{"compound": "amorphous InGaZnO4 (cooled at 3 K/ps)", "system": "Ga atom (bonded to 4 O; 3.83 Å from the defect) at an O vacancy with one H 2.9 Å away (charge -1; as H on metal; the missing O was bonded to 3 In; the metals nearest to the vacant site are In at 1.9 Å, In at 1.9 Å, In at 2.0 Å, Zn at 2.9 Å and Ga at 3.5 Å)", "method": "LAK on r²SCAN geometries", "remark": "such values missed their lab check; a learned potential made the glass; metals trap two of the electrons, and in HSE06 such forms are almost never as stable as charge +1; includes a lasting rearrangement of the glass", "quadrupole coupling C_Q of ⁷¹Ga [MHz]": -17.7}
{"compound": "amorphous 4:1:1 indium-gallium-zinc oxide", "system": "Ga atom (bonded to 5 O; 2.71 Å from the defect) at interstitial H (charge +1; as a hydroxyl; nearest metals Ga at 2.7 Å, Ga at 2.7 Å, In at 2.8 Å, In at 2.8 Å and In at 3.0 Å)", "method": "HSE06 on r²SCAN geometries", "remark": "such values missed their lab check; a learned potential made the glass; the sign means little, as η is near 1", "quadrupole coupling C_Q of ⁷¹Ga [MHz]": 13.0}
{"compound": "amorphous In-Ga mixed oxide with a molar In-to-Ga ratio of 1:1", "system": "Ga atom (bonded to 5 O; 3.04 Å from the defect) at an O vacancy with one H 2.1 Å away (charge -1; as H on metal; the missing O was bonded to 2 In and 1 Ga; the metals nearest to the vacant site are Ga at 1.6 Å, In at 2.0 Å, In at 2.2 Å, In at 3.7 Å and Ga at 3.7 Å)", "method": "r²SCAN", "remark": "such values missed their lab check; a learned potential made the glass; it may ionize in a larger cell; metals trap two of the electrons, and in HSE06 such forms are almost never as stable as charge +1; the sign means little, as η is near 1", "quadrupole coupling C_Q of ⁷¹Ga [MHz]": 9.7, "field-gradient asymmetry η": 0.92}
{"compound": "amorphous Ga-Zn mixed oxide with a molar Ga-to-Zn ratio of 1:2", "system": "Ga atom (bonded to 4 O; 3.12 Å from the defect) at an O vacancy (charge +2; the missing O was bonded to 1 Ga and 3 Zn; nearest metals Zn at 2.1 Å, Zn at 2.3 Å, Zn at 2.5 Å, Ga at 3.1 Å and Zn at 3.3 Å)", "method": "HSE06 on r²SCAN geometries", "remark": "such values missed their lab check; a learned potential made the glass; includes a lasting rearrangement of the glass", "quadrupole coupling C_Q of ⁷¹Ga [MHz]": 37.7}
{"compound": "amorphous Ga-Zn oxide (Ga:Zn = 2:1)", "system": "Ga atom (bonded to 4 O; 3.31 Å from the defect) at an O vacancy (charge 0; the missing O was bonded to 2 Ga and 1 Zn; nearest metals Ga at 1.5 Å, Ga at 1.6 Å, Zn at 3.3 Å, Ga at 3.3 Å and Ga at 3.5 Å)", "method": "r²SCAN", "remark": "such values missed their lab check; a learned potential made the glass", "quadrupole coupling C_Q of ⁷¹Ga [MHz]": -13.1, "field-gradient asymmetry η": 0.56}
{"compound": "amorphous 1:2:1 indium-gallium-zinc oxide", "system": "Ga atom (bonded to 4 O; 3.70 Å from the defect) at an O vacancy (charge 0; the missing O was bonded to 1 In and 3 Ga; nearest metals Ga at 1.4 Å, In at 2.0 Å, Ga at 2.3 Å, Ga at 2.6 Å and Ga at 3.5 Å)", "method": "r²SCAN", "remark": "such values missed their lab check; a learned potential made the glass", "quadrupole coupling C_Q of ⁷¹Ga [MHz]": 9.6, "field-gradient asymmetry η": 0.61}
{"compound": "amorphous Ga-Zn mixed oxide with a molar Ga-to-Zn ratio of 5:1", "system": "Ga atom (bonded to 4 O; 3.19 Å from the defect) at an O vacancy (charge +2; the missing O was bonded to 3 Ga; nearest metals Ga at 1.8 Å, Ga at 1.9 Å, Ga at 2.6 Å, Ga at 3.2 Å and Ga at 3.3 Å)", "method": "LAK on r²SCAN geometries", "remark": "such values missed their lab check; a learned potential made the glass; includes a lasting rearrangement of the glass", "quadrupole coupling C_Q of ⁷¹Ga [MHz]": 14.6}
{"compound": "amorphous In-Ga mixed oxide with a molar In-to-Ga ratio of 2:1", "system": "Ga atom (bonded to 4 O; to 5 O without the defect; 2.33 Å from the defect) at an O vacancy (charge +2; the missing O was bonded to 2 In and 2 Ga; nearest metals Ga at 2.3 Å, Ga at 2.3 Å, In at 2.4 Å, In at 2.4 Å and In at 3.6 Å)", "method": "HSE06 on r²SCAN geometries", "remark": "such values missed their lab check; a learned potential made the glass", "quadrupole coupling C_Q of ⁷¹Ga [MHz]": 20.2}
{"compound": "amorphous Ga-Zn mixed oxide with a molar Ga-to-Zn ratio of 1:1", "system": "Ga atom (bonded to 5 O; to 4 O without the defect; 3.59 Å from the defect) at an O vacancy holding one H (charge -1; as H on metal; the missing O was bonded to 1 Ga and 2 Zn; nearest metals Ga at 1.7 Å, Zn at 2.0 Å, Zn at 2.3 Å, Zn at 2.8 Å and Ga at 3.6 Å)", "method": "HSE06 on r²SCAN geometries", "remark": "such values missed their lab check; a learned potential made the glass; it may ionize in a larger cell; metals trap two of the electrons", "quadrupole coupling C_Q of ⁷¹Ga [MHz]": 29.2}
{"compound": "a-Ga2O3", "system": "Ga atom (bonded to 4 O; to 5 O without the defect; 2.55 Å from the defect) at an O vacancy holding one H (charge -1; as H on metal; the missing O was bonded to 3 Ga; nearest metals Ga at 1.9 Å, Ga at 1.9 Å, Ga at 2.0 Å, Ga at 2.6 Å and Ga at 3.2 Å)", "method": "LAK on r²SCAN geometries", "remark": "such values missed their lab check; a learned potential made the glass; metals trap two of the electrons", "quadrupole coupling C_Q of ⁷¹Ga [MHz]": 14.1}
{"compound": "amorphous In-Ga mixed oxide with a molar In-to-Ga ratio of 1:5", "system": "Ga atom (bonded to 4 O; 2.32 Å from the defect) at interstitial H (charge -1; as H on metal; nearest metals Ga at 1.7 Å, In at 1.8 Å, Ga at 2.3 Å, In at 2.8 Å and Ga at 3.6 Å)", "method": "HSE06 on r²SCAN geometries", "remark": "such values missed their lab check; a learned potential made the glass; usually not the lowest form at this charge", "quadrupole coupling C_Q of ⁷¹Ga [MHz]": 23.9}
{"compound": "amorphous In-Ga-Zn oxide (In:Ga:Zn = 1:1:2)", "system": "Ga atom (with a share of the trapped electrons; neighbours O at 1.89, 1.90 and 1.91 Å; nearest metal In at 2.66 Å; 1.63 Å from the defect) at an O vacancy holding one H (charge -1; as H on metal; the missing O was bonded to 1 In, 1 Ga and 2 Zn; nearest metals In at 1.6 Å, Ga at 1.6 Å, Zn at 2.5 Å, Ga at 2.9 Å and Zn at 2.9 Å)", "method": "LAK on r²SCAN geometries", "remark": "such values missed their lab check; a learned potential made the glass; metals trap two of the electrons, and in HSE06 such forms are almost never as stable as charge +1", "quadrupole coupling C_Q of ⁷¹Ga [MHz]": -15.6, "field-gradient asymmetry η": 0.64}
{"compound": "amorphous 1:4:1 indium-gallium-zinc oxide", "system": "Ga atom (bonded to 6 O; 3.82 Å from the defect) at an O vacancy holding two H (charge +2; as one H on metal and a hydroxyl; the missing O was bonded to 1 In, 1 Ga and 1 Zn; nearest metals Ga at 2.0 Å, In at 2.2 Å, Zn at 2.2 Å, Ga at 3.2 Å and Ga at 3.8 Å)", "method": "r²SCAN", "remark": "such values missed their lab check; a learned potential made the glass", "quadrupole coupling C_Q of ⁷¹Ga [MHz]": -18.7, "field-gradient asymmetry η": 0.60}
{"compound": "amorphous 3:2:1 indium-gallium-zinc oxide", "system": "Ga atom (with a share of the trapped electrons; neighbours O at 1.94, 2.00, 2.05 and 2.10 Å; nearest metal In at 2.64 Å; 1.66 Å from the defect) at an O vacancy with one H 2.9 Å away (charge -1; as H on metal; the missing O was bonded to 1 In, 1 Ga and 2 Zn; the metals nearest to the vacant site are Ga at 1.7 Å, In at 1.9 Å, Zn at 2.2 Å, Zn at 2.3 Å and In at 3.6 Å)", "method": "HSE06 on r²SCAN geometries", "remark": "such values missed their lab check; a learned potential made the glass; it may ionize in a larger cell; metals trap two of the electrons, and in HSE06 such forms are almost never as stable as charge +1", "quadrupole coupling C_Q of ⁷¹Ga [MHz]": -12.3, "field-gradient asymmetry η": 0.37}
{"compound": "amorphous 2:1:2 indium-gallium-zinc oxide", "system": "Ga atom (neighbours O at 1.83, 1.87 and 1.88 Å; H at 1.58 Å; nearest metal In at 3.04 Å; 1.58 Å from the defect) at an O vacancy holding one H (charge -1; as H on metal; the missing O was bonded to 1 Ga and 3 Zn; nearest metals Zn at 1.7 Å, Ga at 2.1 Å, Zn at 2.5 Å, Zn at 2.8 Å and In at 2.8 Å)", "method": "r²SCAN", "remark": "such values missed their lab check; a learned potential made the glass; it may ionize in a larger cell; metals trap two of the electrons, and in HSE06 such forms are almost never as stable as charge +1", "quadrupole coupling C_Q of ⁷¹Ga [MHz]": 19.1, "field-gradient asymmetry η": 0.79}
{"compound": "amorphous In-Ga-Zn oxide (In:Ga:Zn = 5:1:6)", "system": "Ga atom (bonded to 5 O; to 4 O without the defect; 3.48 Å from the defect) at an O vacancy (charge 0; the missing O was bonded to 4 Zn; nearest metals Zn at 1.6 Å, Zn at 1.6 Å, Zn at 1.7 Å, Zn at 2.1 Å and Ga at 3.5 Å)", "method": "HSE06 on r²SCAN geometries", "remark": "such values missed their lab check; a learned potential made the glass; the sign means little, as η is near 1", "quadrupole coupling C_Q of ⁷¹Ga [MHz]": -13.9}